Calculated properties

orthorhombic VIr₃ (space group Pmmn, orthorhombic)
functional: LDA
density of states within about 0.2 eV of the Fermi level: 0.578 states/eV per atom
energy relative to the P63/mmc structure: 51.09 meV/atom

cubic Ni₄SnSiO₈ (space group F4̄3m, cubic)
functional: LDA+U
volume: 9.6 Å³/atom

WPdCu (space group Cmcm)
functional: r2SCAN
density of states within about 0.2 eV of the Fermi level: 0.595 states/eV per atom

trigonal Sc₂CH₂ (space group P3̄m1, trigonal)
functional: r2SCAN+D3(BJ)
lowest optical phonon at the zone centre (negative if imaginary): 219.8 cm⁻¹